monoclinic Sc2Zr2O7 (110) surface (space group C2/m), 15.8 Å film | r2SCAN+rVV10 | ionization potential 7.09 eV
tetragonal germanium ditelluride (110) surface (space group I-42d), 8.3 Å film | HSE12 | ionization potential 4.63 eV
orthorhombic AuSn4Sb3 (110) surface (space group Pmn21), 12.0 Å film | r2SCAN | ionization potential 4.56 eV
rhombohedral MgCd3ZnTe5 (11-20) surface (space group R3m), 6.8 Å film | HSE06 | ionization potential 5.85 eV
monoclinic Zr2TiSn2Se10 (space group C2/m), two-dimensional structure, 2 layers | rVV10 | ionization potential 5.84 eV
monoclinic Ag2InGaSe2Te2 (100) surface (space group C2), 15.6 Å film | PBEsol | ionization potential 5.35 eV
orthorhombic Tl2TiO3 (100) surface (space group Pnma), 18.9 Å film | N12-SX | ionization potential 5.37 eV
monoclinic HgZnSe2 (010) surface (space group Cm), 6.2 Å film | r2SCAN | ionization potential 5.72 eV